First-principles data

CaYSeS in P4mm by HSE06 => theoretical band gap 0.00 eV